Computed values

The point defect Ni_As in AsNbO4 [No. 2] (1 in 6) was studied in DSH, where its net spin moment of the cell equals 3 μB and its largest spin moment on one atom equals 1.828 μB. The point defect Co_Cd in cadmium tin phosphide chalcopyrite (1 in 8) was studied in DFT-LDA, where its net spin moment of the cell equals 2.975 μB and its largest spin moment on one atom equals 2.045 μB. The point defect Rb_Ba (8-fold site) in Ba4IrO6 [No. 167] (1 in 16) was studied in GGA-PBEsol, where its net spin moment of the cell equals 4.996 μB and its largest spin moment on one atom equals 0.587 μB. Within HLE17, the point defect Se_V in LuVO4 (lutetium orthovanadate) [No. 15] (1 in 4) is found to have a net spin moment of the cell of 1 μB and a largest spin moment on one atom of 0.269 μB. The point defect H_i⁰ in Cs2ThBr5I [No. 107] (36-atom cell) was studied in r2SCAN+D3(BJ)-ATM, where its net spin moment of the cell equals 1 μB and its largest spin moment on one atom equals 0.838 μB. The point defect Mn_Ge in scheelite hafnium germanate (1 in 4) was studied in r²SCAN, where its net spin moment of the cell equals 3 μB and its largest spin moment on one atom equals 2.524 μB. Cl substituting for O in ScOF [P41212] (25% Cl) was studied in r2SCAN+D3(BJ)-ATM, where its net spin moment of the cell equals 1 μB and its largest spin moment on one atom equals 0.226 μB. The point defect Sb_Zn (site 2 of 6) in MgZn6Se5Te2 [No. 160] (1 in 18) was studied in GGA-PBEsol (remark: doubtful: the moment doesn't fit the electron count, so bands are partly filled on this k-mesh), where its net spin moment of the cell equals 0.778 μB and its largest spin moment on one atom equals 0.260 μB. The point defect Ta_Cu in Cu2ZnSiS4 (copper zinc silicon sulfide) [No. 31] (12.5% Ta) was studied in DFT-LDA (remark: doubtful: the moment doesn't fit the electron count, so bands are partly filled on this k-mesh), where its net spin moment of the cell equals 1.366 μB and its largest spin moment on one atom equals 0.587 μB. The point defect V_Cl⁰ (site 2 of 3) in CaMnCl6 [No. 5] (32-atom cell) was studied in rVV10, where its net spin moment of the cell equals 13 μB and its largest spin moment on one atom equals 3.481 μB. Within r2SCAN+D3(BJ)-ATM, a neutral P vacancy (site 5 of 7) in In4Al3P7 [R3m] (42-atom cell) (remark: doubtful: the moment doesn't fit the electron count, so bands are partly filled on this k-mesh) is found to have a net spin moment of the cell of 0.625 μB and a largest spin moment on one atom of 0.041 μB. Within GGA-PBEsol, the point defect Ce_Ta in Ta2O5 (tantala) [No. 59] (25% Ce) (remark: doubtful: the moment doesn't fit the electron count, so bands are partly filled on this k-mesh) is found to have a net spin moment of the cell of 0.810 μB and a largest spin moment on one atom of 0.213 μB. The point defect As_O (site 3 of 4) in CaGa4O7 [No. 15] (1 in 14) was studied in DFT-LDA, where its net spin moment of the cell equals 1 μB and its largest spin moment on one atom equals 0.773 μB. Within LDA+U, the point defect Cl_O (4-fold site) in CaCuPtO4 [No. 74] (1 in 16) is found to have a net spin moment of the cell of 3 μB and a largest spin moment on one atom of 0.532 μB. The point defect S_N (site 2 of 2) in 413 MAX phase Ti4AlN3 (4.17% S) was studied in GGA-PBEsol (remark: doubtful: the moment doesn't fit the electron count, so bands are partly filled on this k-mesh), where its net spin moment of the cell equals 0.552 μB and its largest spin moment on one atom equals 0.037 μB. Within r²SCAN, a neutral Cs vacancy in CsAuZnSe2 [C2/m] (30-atom cell) (remark: doubtful) is found to have a net spin moment of the cell of 0.332 μB and a largest spin moment on one atom of 0.035 μB.